{"compound": "Al2LuO6Y", "space_group": "R32", "system": "+1% biaxial strain in the (0001) plane", "method": "GGA-PBE", "average volume per atom [Å3/atom]": 10}
{"compound": "wurtzite CdS", "space_group": "P63mc", "system": "+4.5% shear strain between [11-20] and [0001]", "experiment": "unstrained CdS (P63mc): electron mass 0.21 m_e (average weighted mass)", "method": "GGA-PBE", "electron effective mass [m0]": 0.12}